{"formula": "BH2OC(CH3)(CHC(CH3)(O))* → BH2* + acac* on Mo(111)", "case": "acac: acetylacetonate", "xc": "RPBE//rev-vdW-DF2", "activation barrier from the adsorbed reactant [eV]": 0.21, "energy of the transition state relative to the gas-phase reactant [eV]": -0.93}